{"formula": "Sc2InBiO6", "sg": "Cm, no. 8", "xc": "SevenNet-0 (machine-learned potential)", "Hill-averaged shear modulus GH [GPa]": 39.66, "Young's modulus E in the Hill approximation [GPa]": 106.4, "Poisson's ratio (Hill)": 0.342, "longitudinal acoustic velocity (polycrystalline average) [km s⁻¹]": 5.053, "S-wave velocity of the polycrystalline material [km s⁻¹]": 2.477, "Debye temperature from elastic constants [K]": 351.4}